Comparing methods with experiment: density

tetragonal Bi4Ti3O12
- calculated, r²SCAN: 8.18 g/cm³
- calculated, r2SCAN+D3(BJ): 8.246 g/cm³
- calculated, r2SCAN+rVV10: 8.27 g/cm³
- calculated, HSE: 8.24 g/cm³
- lab: 7.96 g/cm³ (tetragonal)

KHCO3 (P21/c)
- calculated, PBE0: 2.1 g/cm³
- calculated, r2SCAN+rVV10: 2.28 g/cm³
- lab: 2.17 g/cm³ (specific gravity)
- lab: 2.16 g/cm³ (kalicinite)
- lab: 2.2 g/cm³

ScF3 (Pm-3m)
- calculated, r²SCAN: 2.59 g/cm³
- calculated, GGA-PBEsol: 2.593 g/cm³
- calculated, HSE: 2.58 g/cm³
- calculated, GGA-PBE: 2.52 g/cm³
- calculated, PBE0: 2.58 g/cm³
- lab: 2.53 g/cm³ (293 K)

ZrBe13 (Fm-3c)
- calculated, r²SCAN: 2.77 g/cm³
- calculated, r2SCAN+rVV10: 2.78 g/cm³
- lab: 2.72 g/cm³ (X-ray)
- lab: 2.7 g/cm³ (ceramic, 298 K)

PdSe (P42/m)
- calculated, r2SCANh: 7.74 g/cm³
- calculated, r²SCAN: 7.68 g/cm³
- calculated, HSE: 7.75 g/cm³
- calculated, GGA-PBEsol: 7.898 g/cm³
- calculated, GGA-PBE: 7.513 g/cm³
- lab: 7.8 g/cm³

GdB12 (Fm-3m)
- calculated, GGA-PBEsol: 4.566 g/cm³
- calculated, r²SCAN: 4.5 g/cm³
- calculated, GGA-PBE: 4.5 g/cm³
- lab: 4.475 g/cm³ (cubic, theoretical density)

CsUVO6 (P21/c)
- calculated, r²SCAN: 5.42 g/cm³
- calculated, r2SCAN+rVV10: 5.59 g/cm³
- lab: 5.51 g/cm³ (margaritasite)

delafossite CuFeO2 (R-3m)
- calculated, PBE+U: 5.3 g/cm³
- calculated, HSE: 5.49 g/cm³
- calculated, r2SCAN+U+rVV10: 5.54 g/cm³
- calculated, r²SCAN: 5.55 g/cm³
- calculated, GGA-PBE: 5.42 g/cm³
- lab: 5.41 g/cm³ (delafossite, natural mineral)
- lab: 5.52 g/cm³ (delafossite, synthetic)

K2BaCu(NO2)6 (Fmmm)
- calculated, r²SCAN: 2.91 g/cm³
- calculated, r2SCAN+U: 2.9 g/cm³
- lab: 2.871 g/cm³ (orthorhombic, single crystal, measured density)

Pb2SiS4 (P21/c)
- calculated, r²SCAN: 5.24 g/cm³
- calculated, r2SCAN+rVV10: 5.43 g/cm³
- lab: 5.51 g/cm³ (monoclinic, calculated from X-ray cell)

orthorhombic FeS2
- calculated, r2SCAN+rVV10: 4.97 g/cm³
- calculated, GGA-PBEsol: 5.103 g/cm³
- calculated, r²SCAN: 4.93 g/cm³
- calculated, GGA-PBE: 4.895 g/cm³
- calculated, LDA: 5.188 g/cm³
- lab: 4.8813 g/cm³ (marcasite, 300 K)

beta1-K2ThF6
- calculated, GGA-PBEsol: 4.983 g/cm³
- calculated, r²SCAN: 4.95 g/cm³
- calculated, PBE0: 4.84 g/cm³
- calculated, HSE: 4.84 g/cm³
- calculated, r2SCAN+rVV10: 5.06 g/cm³
- lab: 4910 kg/m³, or 4.91 g/cm³ (hexagonal)